Computed values

* aqueous-phase reaction of F⁻ with Si(SiH3)(OH)2-SiH3 (Si cluster model) that breaks the Si-Si bond, no additional explicit waters, 1 M etchant, associative pathway: ωB97M-V/C-PCM//B3LYP-D4 (remark: this method missed its lab check; with so few waters the barrier may be far off) Δ‡G at 25 °C (greatest increase from the reactants or any preceding local minimum) 14.4 kJ/mol, log10 of the Eyring rate constant per bond (s⁻¹) at 25 °C and 1 M etchant 10.3